Calculated properties

delafossite CuInO2 [R-3m] by DFT-r2SCAN → minimum optical phonon frequency ω_min at the Γ point (imaginary modes negative) 121.9 cm^-1
Sr4MgZnSb4 [Cm], +0.75% biaxial strain in the (001) plane by PET-OMAD-S (machine-learned potential) → V/N 32.2 A^3/atom